crystal	symmetry	case	functional	remark	result
monoclinic Zr$_3$GeSi	C2/m	In replacing Si, 1 of 6 replaced	DFT-HSE06	-	substitutional energy 2.10 eV
(001)-oriented tetragonal Pd$_3$Mn$_2$ surface	I4/mmm	slab thickness = 15.5 Å	PBEsol+SOC	not the ground state	net magnetization 1.81 Bohr magnetons per atom
orthorhombic ordered MoS$_{0.5}$Se$_{1.5}$	Pmm2	neutral missing Se atom (site 3 of 3), 48-atom simulation cell	evGW@r²SCAN	-	computed max. energy gap near E$_F$ 1.143 eV; computed E$_{gap}$ (HOMO-LUMO) 1.143 eV
(11$\bar{2}$0)-oriented trigonal MoTa$_2$Ti$_6$ surface	P$\bar{3}$	slab thickness = 15.7 Å	rev-vdW-DF2	-	N(E) within ~0.2 eV of E$_F$ 1.247 states/eV per atom
(11$\bar{2}$0)-oriented rhombohedral Sn$_2$AuSb surface	R3m	slab thickness = 4.1 Å	MACE-MPA-0 (machine-learned potential)	-	specific surface energy 0.29 J m⁻²
(100)-oriented tetragonal Bi$_4$Ti surface	P4/mcc	slab thickness = 13.9 Å	vdW-DF	doubtful	N(E) within ~0.2 eV of E$_F$ 0.905 states/eV per atom
MgLaPt4Al2	R-3m	neutral La-on-Mg antisite, 32-atom cell, from the pure elements	DFT-HSE06	doubtful: it includes the strain energy of another functional's geometry	energy of formation 2.42 eV
tetragonal Ga$_4$Zn$_3$PdBa$_2$	P$\bar{4}$m2	neutral missing Zn atom (4-fold site), 30-atom host supercell, chemical potentials taken from the elemental phases	DFT-HSE06	doubtful: it includes the strain energy of another functional's geometry	energy of formation 0.91 eV